With DFT-PBE, we obtain for a V(Sn)^{0} center in MgSnN2 (magnesium tin nitride) (space group P-6m2, no. 187) (simulation box of 32 atoms) a density of states within about 0.4 eV of the Fermi level of 0.564 states/eV per atom. Calculations on an O(N) center (next to 4 Nb and 2 Ta) in TaNbN2 (tantalum niobium nitride) (space group Pmm2, no. 25) (1/16 substitution) with DFT-PBEsol (remark: doubtful: the average over energy may be far from the value at the Fermi level itself, and can even change the other way) yield a density of states within about 0.4 eV of the Fermi level of 0.083 states/eV per atom. With DFT-PBEsol, we obtain for Pb substituting for Ga in GaSbP6 (space group R3m) (under +2% of biaxial strain in the (0001) plane (on the ordered crystal's own axes), 1 in 4) a density of states within about 0.4 eV of the Fermi level of 0.221 states/eV per atom. Calculations on HfNbB4 (hafnium niobium boride) (space group Immm, no. 71) with DFT (LDA) yield a density of states within about 0.4 eV of the Fermi level of 0.240 states/eV per atom. With DFT-PBEsol, we obtain for a neutral Mn vacancy in MnFeP2 (space group Pmn21) (32-atom cell) a density of states within about 0.4 eV of the Fermi level of 0.666 states/eV per atom, a spin polarisation near the Fermi level of -22.20 %, a net spin moment of the cell of 6.118 μB and a largest spin moment on one atom of 0.804 μB. With PW91, we obtain for a neutral W vacancy in WGeSi (space group I4mm) (27-atom cell) a density of states within about 0.4 eV of the Fermi level of 0.196 states/eV per atom. Calculations on TaNbP2 (space group Cm) with DFT-PBE yield a density of states within about 0.4 eV of the Fermi level of 0.213 states/eV per atom. With PW91, we obtain for WMo3C4 (tungsten molybdenum carbide) (space group P63/mmc, no. 194) a density of states within about 0.4 eV of the Fermi level of 0.350 states/eV per atom. Calculations on pyrite IrO2 with DFT-PBEsol yield a density of states within about 0.4 eV of the Fermi level of 0.612 states/eV per atom. With DFT-PBEsol, we obtain for a neutral Al vacancy (14-fold site) in ThFe4Al8 (space group C2/m) (26-atom cell) (remark: doubtful: it relaxed to a cell whose proportions differ from the given one's by over 8%) a density of states within about 0.4 eV of the Fermi level of 0.673 states/eV per atom, a spin polarisation near the Fermi level of -31.42 %, a net spin moment of the cell of 10.77 μB and a largest spin moment on one atom of 1.510 μB. With DFT (LDA), we obtain for the Ta-W-Mo compound TaWMo (space group I4mm, no. 107) a density of states within about 0.4 eV of the Fermi level of 0.440 states/eV per atom. Calculations on a S(B) center in Re7B3 (rhenium boride) (space group P63mc, no. 186) (8.33% S doping) with rev-vdW-DF2 yield a density of states within about 0.4 eV of the Fermi level of 0.543 states/eV per atom.